Hf3Ti2Se8Te2 (Cm), sheet, 1 layer / r2SCAN+D3(BJ) / density of states within about 0.2 eV of the Fermi level: 0.227 states/eV per atom
HfAg3 (100) surface (P4/nmm, No. 129), film thickness 9.6 Å / SG4 / work function: 3.68 eV
orthorhombic Np (001) surface, film thickness 3.5 Å / PET-OMat-S (machine-learned potential) / surface energy: 2.04 J/m2
Mn2FePdCoNi (I4mm, No. 107) / r2SCAN+rVV10 / net moment: 2.29 μB/atom
Rh2Ni3 (Immm), (001) surface, 6.4 Å film / WC (remark: doubtful: it includes the strain energy of another functional's geometry) / surface energy: 2.71 J/m2
HgZn2S2Se (P3m1) / PBE0 / calculated widest gap near the Fermi level: 1.394 eV / calculated gap between filled and empty levels: 1.394 eV
Mg8In3 (001) surface (C2/m, No. 12), film thickness 11.1 Å / r2SCAN / calculated band gap: 0.00 eV
Mg2Y (I41/amd), Ta substituting for Y, 1 in 8 / r2SCAN / lattice constant c: 27.43 Å / mean distance from the doped site to its 12 nearest neighbours: 3.173 Å / change in volume per atom: -3.458 %
InAl5Sb6 (P3m1, No. 156), Ge_In center, substitution level 1/4 / r2SCAN (remark: doubtful: the moment doesn't fit the electron count, so bands are partly filled on this k-mesh) / net spin moment of the cell: 0.556 μB / largest spin moment on one atom: 0.070 μB
MgTiZn6 (P4/mmm, No. 123), neutral V_Mg center, 32-atom supercell / PBEsol / density of states within about 0.4 eV of the Fermi level: 0.589 states/eV per atom
BaSnS3 (Pnma, No. 62) / MACE-MPA-0 (machine-learned potential) / volume: 25.5 Å³/atom
Co2PdNi5 (R3m, No. 160) / PBEsol / volume: 11.0 Å³/atom